Simulation summary

When Hf4NiAuP2 in Pm is calculated with r2SCAN, the mean Hf Bader volume is 14.3 Å3, the mean Ni Bader volume is 17.3 Å3, the mean Au Bader volume is 24.0 Å3 and the mean P Bader volume is 19.6 Å3.